Computed values

With transition-state theory on r²SCAN+rVV10, we obtain for the reaction O-H* + Ru(EtCp)2 → O-Ru(EtCp)* + EtCpH (Ru(EtCp)2 = bis(ethylcyclopentadienyl)ruthenium) at a full inhibitor layer of 1,3-dimethylimidazol-2-ylidene (bound by IMe + H* → C5H9N2*; 0.7 per nm²) on amorphous SiO$_{2}$ surface bearing 4.1 OH groups per nm² (1.45 nm² cell, gas at 10 Pa) (remark: not checked against measurements; one patch of a glass that a learned potential made; the slab has a lower form; with estimated vibrations) a Arrhenius activation energy of the reaction from the adsorbed state (250 °C) of 2.11 eV, a log10 of the prefactor of the reaction from the adsorbed state in s⁻¹ (250 °C) of 11.1, a log10 of the rate constant of the reaction from the adsorbed state in s⁻¹ (250 °C) of -9.3, a log10 of the reverse rate constant in s⁻¹ (250 °C) of 4.4, a Arrhenius activation energy of desorption of the gaseous product (250 °C) of 1.78 eV and a log10 of the prefactor of desorption of the gaseous product in s⁻¹ (250 °C) of 17.7.
With r²SCAN+rVV10, we obtain for a freestanding (112)-oriented tetragonal HfO$_{2}$ (P42/nmc) thin film with a thickness of 8 cation layers (indexed on a 3.6 × 3.6 × 5.2 Å cell, with 3 × (O added as a peroxide) on each face per 36 Å² cell) (remark: not checked against measurements; it may have no barrier to the lower form; only metastable) a mean bond length of peroxide O bound to 3 cations (at the surface) of 2.15 Å and a mean Bader charge of peroxide O bound to 3 cations (at the surface) of -0.79 e.
With r²SCAN+rVV10//rev-vdW-DF2, we obtain for the reaction CH3NC(CH3)O* + O* → CH3C(O)NCH2* + OH* on Ru(0001) (remark: the same calculation in rev-vdW-DF2 missed its lab check) an activation barrier from the separately adsorbed reactants of 1.50 eV.
Calculations on an In atom (neighbours O at 2.00, 2.06 and 2.23 Å; H at 1.83 Å; nearest metal Zn at 3.24 Å; 1.83 Å from the defect) at an O vacancy holding one H (charge +1; as H on metal; the missing O was bonded to 2 In and 1 Zn; nearest metals Zn at 2.1 Å, In at 2.1 Å, In at 2.1 Å, Ga at 3.0 Å and Zn at 3.5 Å) in amorphous phase of InGaZnO$_{4}$ (3 K/ps quench) with HSE06 ΔSCF on r²SCAN geometries (remark: not checked against measurements; a learned potential made the glass; without the cell's charged background, about 0.2 eV higher per unit of positive charge) yield a core-level In 3d binding-energy shift (relative to its element's mean in the defect-free film) of 0.47 eV.
Calculations on MoCl(ads) → Mo(ads) + Cl(ads) on Si-covered Mo(110) (14.3 Si atoms/nm²) (1.12 nm² cell) with rev-vdW-DF2 (remark: the barrier may be too high, as the path starts above the reactants' lowest state; the surface itself rearranges) yield a Mo-Cl distance in the transition state (breaking bond) of 2.98 Å, a magnitude of the transition state's imaginary frequency (rigid slab) of 23 cm-1, a net Bader charge on the adsorbate in the transition state of -0.46 e and a zero-point correction to the forward barrier of -0.01 eV.
Calculations on the reaction Si-H* + ZrCl4 → Si-ZrCl3* + HCl (ligand exchange on a hydrogen-ended surface) on H/Si(111) at a coverage of one H on each first-layer Si (1.15 nm² cell) with HSE06-D3(BJ)//r²SCAN+rVV10 with a CCSD(T) cluster correction (remark: not checked against measurements) yield an activation barrier (from the adsorbed state) of 2.09 eV, a transition-state energy (relative to the separated reactants) of 1.57 eV, a reverse barrier (from the adsorbed products) of 0.49 eV and an overall barrier (largest rise from any state to a later one, desorption included) of 2.09 eV.
With harmonic transition-state theory on optB88-vdW//rev-vdW-DF2, we obtain for the reaction Rh(acac)(cod)* → Rh(cyclo[CH2CH2CHCHCH2CHCHCH])(acac)* + H* on Rh(111) precovered with 5.1 H per nm² (1.57 nm² cell, acac: acetylacetonate, cod: 1,5-cyclooctadiene) (remark: the same calculation in rev-vdW-DF2 missed its lab check on clean surfaces' barriers; any barrier to entering the layer is left out; may be too fast, as any rise to the separated fragments isn't counted) a log10 of the reaction probability per collision from the gas (300 °C, if the layer doesn't block it) of 0.0.